First-principles data

reduced-density amorphous InGaZnO₄ (ρ = 5.24 g cm⁻³), Zn atom (bonded to 4 O; 3.46 Å from the defect) at an O vacancy (charge +2; the missing O was bonded to 1 In and 2 Ga; nearest metals Ga at 1.9 Å, Ga at 2.0 Å, In at 2.6 Å, In at 3.0 Å and Zn at 3.5 Å) / LAK on r2SCAN geometries (remark: such values missed their lab check; a learned potential made the glass) / ⁶⁷Zn quadrupolar coupling constant C_Q -42.2 MHz
β-Si₃N₄(0001) surface terminated with 6.0 NH₂ and 6.0 NH per nm², band of the N-H stretch of weakly hydrogen-bonded NH2 bonded to Hf and Si (one mode per cell) at the reacting site before the step N-HfCl3* + NH3 → N-HfCl2(NH2)* + HCl (earlier: HfCl4 binds at N-H and loses Cl as HCl), 1.5 nm² surface cell / DFT (PBEsol) (remark: not checked against measurements) / surface-normal component of the infrared intensity per cell 43 km/mol
gas-phase DEA reaction MoF₅Cl + e⁻ → MoF₄Cl + F⁻ / CCSD(T)//ωB97X-D3(BJ) (remark: not checked against measurements; some of this molecule's thresholds have a large triples correction) / thermodynamic threshold (T = 0 K) 0.05 eV
amorphous indium gallium zinc oxide with an atomic ratio of In:Ga:Zn = 1:3:2, In atom (bonded to 5 O at 2.09 to 2.30 Å), quenched sample no. 3, free of defects / r2SCAN with semicore states (remark: such values missed their lab check, which had only other elements; a learned potential made the glass; the sign means little, as η is near 1) / ¹¹⁵In C_Q 201 MHz
bare RuAl(110), I atom (in I3Ti; bonded to Ti, and to 2 Ru of the surface; one of 2 alike) of reacted TiI4 (split into I3Ti (on Al and Ru) and I (on Al and Ru)), coverage 1.00 per nm² / r2SCAN on r2SCAN+rVV10 geometries (remark: other products may be lower) / ground-state Bader charge of I -0.42 e / net Bader charge of the core-ionized iodine atom, core-hole charge included -0.03 e / ΔN_Bader of the adsorbate (core-hole state minus ground state, overestimates charge transfer) 0.76
two-atom system of uncharged H and Ir in free space, putative electronic ground state / scalar-relativistic r2SCAN / energy separation of the two lowest-lying electronic configurations found at an internuclear distance of 0.07 Å 0.33 eV / energy separation of the two lowest-lying electronic configurations found at an internuclear distance of 0.1 Å 0.38 eV / energy separation of the two lowest-lying electronic configurations found at an internuclear distance of 0.125 Å 0.15 eV / energy separation of the two lowest-lying electronic configurations found at an internuclear distance of 0.15 Å 0.49 eV / energy separation of the two lowest-lying electronic configurations found at an internuclear distance of 0.2 Å 0.59 eV / energy separation of the two lowest-lying electronic configurations found at an internuclear distance of 0.25 Å 0.18 eV
formation of cyclo[CH₂CH₂CH₂CH₂CH₂CH₂CHCH]* and H* from cyclo[CH₂CH₂CH₂CH₂CH₂CH₂CH₂CH]* on the Si termination of IrSi(011) (lattice constants b < a < c) / harmonic transition-state theory on r2SCAN+rVV10//rev-vdW-DF2 (remark: the same calculation in rev-vdW-DF2 missed its lab check on barriers) / decadic logarithm of the forward rate coefficient in s⁻¹ at 200 °C 4.1 / decadic logarithm of the forward rate coefficient in s⁻¹ at 300 °C 5.7 / decadic logarithm of the forward rate coefficient in s⁻¹ at 400 °C 6.8 / log10(k_rev/s⁻¹) at 300 °C, per site at unit coverages 5.7
gaseous α-terpinene, name: 1-isopropyl-4-methyl-1,3-cyclohexadiene / binary-encounter-Bethe (BEB) theory on Hartree-Fock orbitals with an ωB97M-V threshold (remark: not checked against measurements) / total electron-impact ionization cross section Q_ion(8 eV) 0.123 Å² / total electron-impact ionization cross section Q_ion(10 eV) 0.665 Å² / total electron-impact ionization cross section Q_ion(12 eV) 1.27 Å² / total electron-impact ionization cross section Q_ion(15 eV) 3.17 Å² / total electron-impact ionization cross section Q_ion(20 eV) 8.26 Å² / total electron-impact ionization cross section Q_ion(30 eV) 16.0 Å²
gaseous BFBr2, name: dibromofluoroborane / ωB97M-V//ωB97X-D3(BJ) / B 2p AO contribution to the excess-electron MO (optimized anion) 34 % / B 2s AO contribution to the excess-electron MO (optimized anion) 24 % / Br 4p AO contribution to the excess-electron MO (optimized anion) 24 % / F 2p AO contribution to the excess-electron MO (optimized anion) 6 % / contribution from outside the free atoms' occupied shells to the extra electron's orbital in the optimised anion 12 % / RMS radius of the excess-electron orbital in the relaxed anion 1.9 Å
RuHCl(CO)₃* + H* → RuCl(CO)₃* + H₂* on Ru(0001) / RPBE//rev-vdW-DF2 (remark: a ligand is bound by another atom than usual; only an estimate, as no saddle converged) / ΔE‡ from the separately adsorbed reactants 0.79 eV
amorphous indium gallium zinc oxide with an atomic ratio of In:Ga:Zn = 1:3:6, O atom (bonded to 4 Zn; 3.21 Å from the defect) at interstitial H (charge +1; as a hydroxyl; nearest metals Zn at 2.2 Å, Zn at 2.4 Å, Zn at 2.4 Å, Ga at 2.6 Å and Zn at 2.8 Å) / r2SCAN meta-GGA (remark: not checked against measurements; a learned potential made the glass; includes a lasting rearrangement of the glass; without the cell's charged background, about 0.2 eV higher per unit of positive charge; with the core hole its sign may differ) / initial-state ΔBE(O 1s) vs. the O mean in the defect-free film 0.01 eV / change in the atom's initial-state O 1s binding energy on introducing the defect -0.15 eV
monoclinic HfO2 [P21/c], Os on Hf's site, net spin 2 μB at charge +2 and 3 μB at charge +1 / HSE06 hybrid DFT (remark: a lower electronic state was found; the host also self-traps holes; such energies were too low in their lab check) / vertical hole photoionization energy of the defect in charge state +2 3.06 eV
P/Co(0001) (single adatom) / transition-state theory on RPBE (remark: the same calculation in r2SCAN+rVV10 missed its lab check on barriers; only a scale, as the barrier is under 3 kT) / Γ_hop per path in the easiest direction at 400 °C 3.9e+11 s⁻¹
bare C54-TiSi2(001), Ga atom (bonded to 3 C, and to Si and Ti of the surface) of intact adsorbed GaEt3, coverage 0.64 per nm² / r2SCAN+rVV10 (remark: the thin slab distorts; the surface is metastable, as it has a lower form; at best metastable, as a reacted form is lower) / shortest Ga–C bond length 2.01 Å / length of the longest gallium–carbon bond 2.09 Å / distance from adsorbate Ga to the bonded surface Si atom 2.50 Å / distance from adsorbate Ga to the bonded surface Ti atom 2.92 Å / z coordinate relative to the highest non-hydrogen atom of the slab without adsorbate 2.4 Å
a-Al₂O₃ (7.2 F/nm²), N atom (bonded to 3 Si, and to Al of the surface) of intact adsorbed trisilylamine, coverage 0.90 × 10¹⁴ cm⁻² / r2SCAN+rVV10 (remark: one small patch, and a learned potential made the glass; the surface is metastable, as it has a lower form) / shortest N–Si bond length 1.81 Å / length of the longest nitrogen–silicon bond 1.83 Å / distance from adsorbate N to the bonded surface Al atom 2.05 Å / z coordinate relative to the highest non-hydrogen atom of the slab without adsorbate 0.4 Å
N₂* cracking to 2 atomic N* on a RhAl(110) slab with an Al/Rh mixed termination / harmonic transition-state theory on RPBE//rev-vdW-DF2 (remark: a much lower path may exist) / decadic logarithm of the forward rate coefficient in s⁻¹ at 200 °C -26.0 / decadic logarithm of the forward rate coefficient in s⁻¹ at 300 °C -19.4 / decadic logarithm of the forward rate coefficient in s⁻¹ at 400 °C -14.8 / log10(k_rev/s⁻¹) at 300 °C, per site at unit coverages -6.8 / log10 of the probability of reaction per surface impingement from the gas at 300 °C -33.7
gas-phase reaction P(OiPr)3 + NH3 → P(NH2)(OiPr)2 + iPrOH / ωB97M-V//PBE0-D3(BJ) (remark: not checked against measurements) / molar enthalpy of reaction, Δ_rH_m, at 298 K 43.1 kJ/mol / reaction free energy at 298 K and 1 bar 32 kJ/mol / reaction free energy at 500 K and 1 bar 21 kJ/mol / reaction free energy at 700 K and 1 bar 10 kJ/mol
amorphous SiO₂ surface with an OH density of 4.1 nm⁻², reaction O-H* + SiHCl3 → O-SiHCl2* + HCl, surface cell area 1.45 nm², p = 10 Pa / transition-state theory on rev-vdW-DF2//r2SCAN+rVV10 (remark: not checked against measurements; one patch of a glass that a learned potential made; the reference surface relaxed to a lower form; the slab has a lower form) / Arrhenius activation energy for desorption of the gaseous product at 250 °C 0.28 eV / log10 of the rate coefficient for desorption of the gaseous product in s⁻¹ at 250 °C 12.7
amorphous In-Ga-Zn oxide (In:Ga:Zn = 2:2:1), O atom (bonded to 3 In at 2.13 to 2.29 Å), defect-free, quenched sample 8 / HSE06 on r2SCAN geometries (remark: such values missed their lab check; a learned potential made the glass) / ¹⁷O quadrupole coupling C_Q (eQV_zz/h) 4.23 MHz
(110) rs-MgO/rs-BeO SL, alternating 1 and 1 cation planes, zero stress, space group P21 / DD-PBE0 on r2SCAN+rVV10 geometries (remark: not checked against measurements; the rock-salt cell is probably only metastable) / calculated band-gap energy 8.21 eV
HfZrO4 [Pc], Cu on Hf's site, net spin 2 μB at charge -1 and 1 μB at charge -2 / HSE06 hybrid DFT / mass-weighted lattice relaxation ΔQ between the -1 and -2 charge states 1.94 amu^½ Å / largest shift in atomic position between the relaxed -1 and -2 charge states 0.23 Å
zinc-blende SiGe [F-43m], Pt on Si's site, an ordered alloy, net spin 1 μB at charge -1 and 0 μB at charge -2 / DD-r2SCAN (remark: the same atoms are lower as another defect; the spin is unsure) / mass-weighted lattice relaxation ΔQ between the -1 and -2 charge states 3.08 amu^½ Å / largest shift in atomic position between the relaxed -1 and -2 charge states 0.15 Å
gas-phase reaction BMe(NMe2)2 → BMe(NMe2) + NMe2 / a collision-limit estimate on PBE0-D3(BJ) (remark: not checked against measurements) / upper bound on log10(k∞/s⁻¹) at 200 °C -27.7 / upper bound on log10(k∞/s⁻¹) at 300 °C -19.4 / upper bound on log10(k∞/s⁻¹) at 400 °C -13.6
antipolar Pbca-Hf₀.₅Zr₀.₅O₂ with 12.5% of the host cations replaced by scandium and 3.12% of the oxygen sites left vacant to compensate, σ = 0, single SQS configuration, Hf₁₄Zr₁₄Sc₄O₆₂ / DFT-LDA (remark: not checked against measurements) / energy difference from the polar Pca2_1 phase, E − E(Pca2_1) -2.5 meV per formula unit
Mo(CH3)Br3 adsorbed on Mo(110) / rev-vdW-DF2 (remark: this method missed its lab check; some starts fell apart, so it may be short-lived) / formation energy (reference phases: Mo(s), HBr(g), CH₄(g), H₂(g)) -5.02 eV
amorphous MoO₃, OH coverage 4.1 nm⁻² (native MoOx model), pyridine adsorbed, surface cell area 1.46 nm², p = 10 Pa / transition-state theory on r2SCAN+rVV10 (remark: not checked against measurements; one patch of a glass that a learned potential made) / log10 of the equilibrium fractional coverage of the molecular (non-dissociated) precursor state at 250 °C, ignoring its reactions -5.7
defect-free In-O bonding site near the interface of an a-SiO₂ film on a-InGaZnO₄ (model 2), 0.2 Å into the amorphous SiO2 from interface 2, total charge 0, reaction: In-O + H2O → In-OH + H-O / r2SCAN+rVV10 + transition-state theory with a kT/h prefactor (remark: one path at one site in one model; the bonds that change differ from those named; not checked against measurements) / log10 kr (s⁻¹, ZPE-corrected, T = 125 °C) 6.3 / log10 kr (s⁻¹, ZPE-corrected, T = 400 °C) 9.2
niobium tin carbide MAX phase, after r2SCAN structural relaxation / r2SCAN + Boltzmann transport with a constant mean free path (remark: this method missed its lab check) / apparent carrier concentration from the magnitude of the mean Hall coefficient at 295 K 3.07 ×10²² cm⁻³ / Hall mobility per nm of mean free path at 295 K 1.76 cm2/V·s
C₅H₆N⁺ = C₅H₅N + H⁺ in aqueous solution, ligand, in any protonation state: pyridine / ωB97M-V/SMD//B3LYP-D4 with no outer waters and a literature proton hydration energy (remark: this method missed its lab check; the method's mean absolute error on like measurements is 3.0 log units) / dissociation constant (pKa, 25 °C) 3.0 / standard Gibbs free energy change for the reaction at 25 °C 17.0 kJ/mol
RuO₄/Cu(111), clean surface, molecular adsorption, coverage 1.14 nm⁻² / r2SCAN+rVV10 / deformation energy of the surface 0.26 eV / adsorbate deformation energy 4.02 eV / interaction energy of adsorbate and substrate frozen in their adsorbed geometries -7.90 eV / adsorption energy contribution from nonlocal vdW correlation -0.46 eV / adsorption ΔZPE -0.03 eV / harmonic wavenumber of the highest-frequency adsorbate mode 981 1/cm
homogeneous gas reaction SiH₂(CH₃)₂ + OH → SiH₂(CH₂)(CH₃) + H₂O (abstraction route) / transition-state theory with Eckart tunneling on r2SCAN-D4//ωB97X-D3(BJ) / log10 k_HPL at 100 °C (k in cm³/molecule/s) -9.6 / log10 k_HPL at 200 °C (k in cm³/molecule/s) -10.0 / log10 k_HPL at 300 °C (k in cm³/molecule/s) -10.3 / log10 k_HPL at 400 °C (k in cm³/molecule/s) -10.5
the gas-phase dissociative electron attachment e⁻ + TeOBr2 → TeBr2⁻ + O / CCSD(T)//ωB97X-D3(BJ) (remark: not checked against measurements) / thermodynamic threshold (T = 0 K) 0.94 eV